Computed values

compound  symmetry  case  method  result
LaMg$_{2}$N$_{2}$  #164  -  r²SCAN  resistivity times mean free path along worst axis 821 ×10⁻¹⁶ Ω m²
Rb$_{2}$TlUCl$_{8}$  #10  -  r²SCAN+U  formation energy -1.8 eV per atom
Sr2Ca(AsO4)2  R-3m  -  r²SCAN  electron effective mass 0.44 electron masses
TlAgMnI$_{4}$  #82  -  HSE  calculated band gap 3.6 eV
Fe2GeI8  C2/m  -  r²SCAN+U+rVV10  volume 39 Å³ per atom
Y$_{3}$Pt$_{5}$Si  #74  -  r²SCAN  width of hyperbolic range 0.00 eV; mean interband ε2 from 800 to 2500 nm 40
Co$_{2}$Ni$_{5}$Ir  #71  -  r²SCAN  calculated band gap with spin-orbit coupling 0.00 eV
LaRuSn2  Cmcm  -  r²SCAN  interband ε2 (3 eV) 12; interband ε2 (5 eV) 8.4
TlCaErBr$_{6}$  #163  -  r²SCAN+rVV10  nearest neighbours (Er–Br) 2.77 Å; nearest neighbours (Ca–Br) 2.88 Å; nearest neighbours (Tl–Br) 3.27 Å
WRuPt$_{4}$  #12  -  r²SCAN  shear modulus 134 GPa; Young's modulus 350 GPa; Poisson ratio 0.30; density 19.8 g/cm³; hydrostatic bulk modulus 296 GPa; universal anisotropy index 0.39
Ga$_{2}$TiO$_{5}$  #4  -  r²SCAN  electrons per atom (filled shells, Ga 4s) 0.5; band centre from the valence band top (filled shells, Ga 4s) -5.55 eV; electrons per atom (filled shells, Ga 4p) 0.7; band centre from the valence band top (filled shells, Ga 4p) -3.45 eV; electrons per atom (filled shells, Ti 3d) 1.9; band centre from the valence band top (filled shells, Ti 3d) -2.81 eV
BiTiS3  Pnma  -  HSE  sizes of the largest moments within atomic spheres (Ti) 0.74 μB
YIr$_{2}$In$_{5}$  #71  193Ir Mössbauer spectrum  r²SCAN  isomer shift against Ir metal (Ir) -0.11 mm/s
NiFeS$_{4}$  #14  -  r²SCAN  bulk modulus 116 GPa
Ba3SnI2  C2/m  -  r²SCAN+rVV10  field gradient Vzz (Sn) 2.67 ×10²¹ V/m²; field gradient's asymmetry (Sn) 0.09
Sr2Cu2O5  Ima2  -  r²SCAN  states at the Fermi level per eV per atom of its element (Sr 4d) 0.009; states at the Fermi level per eV per atom of its element (Cu 3d) 0.37; states at the Fermi level per eV per atom of its element (O 2p) 0.25